Simulation summary

BaBi2O6 in P-31m, No. 162 was studied in SevenNet-0+D3(BJ) (machine-learned potential), where its heat of formation equals -1.48 eV/atom.

Within DFT (PBEsol), the (11-20) face of Hf2ZrNbN4 in R-3m, No. 166 (film thickness 6.3 Å) is found to have a surface energy γ of 2.83 J m-2.

Within r2SCAN+rVV10, a neutral Sb vacancy in Ni9Si2Sb in P4/mmm (48-atom cell) is found to have a DOS near E_F (about ±0.4 eV) of 0.734 states/eV per atom.

A neutral Hf antisite on the Ge site in HfGe2SiO8 in C2/m, No. 12 (24 atoms per supercell) was studied in DD-RSH-CAM, where its calculated largest energy gap near the Fermi level equals 6.821 eV and its calculated electronic gap between occupied and empty levels equals 6.821 eV.

Within r2SCAN+SOC, Hf4NbMoC2N4 in P1, No. 1 is found to have a DOS near E_F (about ±0.4 eV) of 0.349 states/eV per atom.

Within r2SCAN meta-GGA, LiZrRhSn in F-43m is found to have a cell parameter a of 6.442 Å.

Within HISS, CsKAgSb in Ama2, No. 40 is found to have a conduction-band effective mass of 0.36 m_e.

EuCuGa3 in I4mm was studied in r2SCAN meta-GGA (remark: not the ground state), where its DOS near E_F (about ±0.2 eV) equals 0.840 states/eV per atom, its spin polarization near the Fermi level equals 61.95 % and its largest local magnetic moment (spin contribution) equals 6.789 Bohr magnetons.

A Cl substitutional on O (site 1 of 3) in CdGa2O4 in Ama2, No. 40 (sublattice concentration 1/24) was studied in HSE06 hybrid DFT (remark: doubtful: it includes the strain energy of another functional's geometry), where its energy of substitution equals 2.17 eV.

Within DFT (PBEsol), the (11-20) surface of La2Pt3NiIn2 in P3m1 (9.1 Å film) is found to have a work function φ of 3.59 eV.

A Pb substitutional on Ti (site 1 of 4) in HfZr2Ti4N7 in R3m, No. 160 (with 8.33% lead) was studied in DFT (PBEsol) (remark: doubtful: this method may have relaxed the cell to another structure than the given one), where its DOS near E_F (about ±0.4 eV) equals 0.405 states/eV per atom.

Within r2SCAN+SOC, the (100) face of BaIrPdIn2 in P4/nmm, No. 129 (film thickness 7.0 Å) is found to have a work function φ of 3.62 eV.

Within PBEsol+DMFT, neutral H in an interstitial position in TiCo2Al2 in I4/mmm, No. 139 (25 atoms per supercell) is found to have a largest lasting magnetic moment of any d shell in the paramagnetic regime of 0.663 Bohr magnetons and a maximum equal-time d-shell moment of 1.662 Bohr magnetons.

Within DFT (PBEsol), Al substituting for Zn in B2 YbZn in Pm-3m (1 in 16) is found to have an energy of substitution of 0.01 eV.

The (11-20) face of Cd3STe2 in P3m1, No. 156 (film thickness 8.9 Å) was studied in r2SCAN+D3(BJ)-ATM, where its calculated lowest direct bandgap equals 1.830 eV.

A Ge substitutional on In in Ba5Pt2In in Fmmm, No. 69 (sublattice concentration 1/4) was studied in DFT (PBEsol), where its cell parameter a equals 11.92 Å, its unit cell dimension b equals 11.94 Å, its c-axis length equals 15.68 Å, its average of the 10 shortest interatomic distances from the doping site equals 3.623 Å and its relative change in mean atomic volume equals -1.457 %.

Within SevenNet-0 (machine-learned potential), CuAg3 in P63/mmc is found to have an alloy formation energy referenced to the P63/mmc phases of silver and copper of 74.47 meV atom⁻¹.

The (110) face of Sr4Mg3Al in P4/mmm, No. 123 (film thickness 8.6 Å) was studied in r2SCAN+rVV10, where its work function φ equals 2.93 eV.

Within HSE06 hybrid DFT, a neutral Ni interstitial in Ba3CaRu2O9 in P63/mmc (30-atom cell, from the pure elements) (remark: not the ground state) is found to have an E_form of -0.06 eV.

CrMn2Pt in P4/mmm was studied in r2SCAN meta-GGA (remark: doubtful), where its elastic constant C13 equals 106.2 GPa, its elastic constant C33 equals 214.3 GPa, its elastic constant C44 equals 109.0 GPa, its largest local magnetic moment (spin contribution) equals 3.803 Bohr magnetons and its ν_H equals 0.241.

An Al substitutional on Ni in Ba3NiO4 in R-3c, No. 167 (sublattice concentration 1/4) was studied in DFT (PBEsol), where its cell spin magnetic moment equals 5 Bohr magnetons and its largest local magnetic moment (spin contribution) equals 1.141 Bohr magnetons.

A neutral Se interstitial in Li4SSe in P4/mmm (48-atom cell, from the pure elements) was studied in rSCAN (remark: doubtful: it includes the strain energy of another functional's geometry), where its E_form equals 1.91 eV.

ordered NbSe0.75S1.25 in Cm, No. 8 was studied in r2SCAN-L, where its calculated energy band gap equals 0.00 eV.

Within DFT (PBEsol), a neutral Si vacancy in Sn2GeSi3N8 in R3m, No. 160 (28-site supercell, all Δμ = 0 relative to the elemental phases) (remark: doubtful) is found to have an E_form of 9.46 eV.